Computed values

According to a fit to the RPA's screening (on r2SCAN's bands), NaAsS₂ (Cc) has an inverse range of the screening of 1.19 Å⁻¹.
According to r2SCAN, Ti2Al4C5 (R-3m) has a volume of 10.9 Å³/atom.
At the r2SCAN+rVV10 level, RbSnH₃ (R3m) shows a magnetic moment of 0.00 μB/atom.
At the HSE06, on the structure from r2SCAN+U level, LiFeF4 (P21/c) shows an electronic permittivity of 2.38.